Simulation summary

formula; space group; system; theory; density of states within about 0.2 eV of the Fermi energy [states/eV per atom]; ΔE vs. the undeformed cell [meV/atom]; avg. in-plane stress (+ = tension) [GPa]
Sc2TaC2 (scandium tantalum carbide); C2/c; biaxial ε_∥ = -1%, (001) plane; PBEsol; 0.409; 2.972; -3.454